CsRb2InP2 (space group Ibam, No. 72)
functional: r²SCAN+rVV10
⟨V_Bader⟩(Cs): 38.1 Å³
⟨V_Bader⟩(Rb): 32.6 Å³
⟨V_Bader⟩(In): 21.0 Å³
⟨V_Bader⟩(P): 42.5 Å³

C8H6Br2O (space group P212121)
functional: r²SCAN+rVV10
C–H nearest-neighbor distance: 1.08 Å
C–O nearest-neighbor distance: 1.22 Å
shortest C–C distance: 1.38 Å
C–Br nearest-neighbor distance: 1.89 Å

Ca2MnIr3Ge4 (space group P-4m2, No. 115)
functional: r2SCAN
volume scaling exponent of the magnetic moment: 0.74
hydrostatic bulk modulus: 122 GPa

RbLaSe2 (space group R-3m, No. 166)
functional: HSE06
calculated bandgap energy: 3.0 eV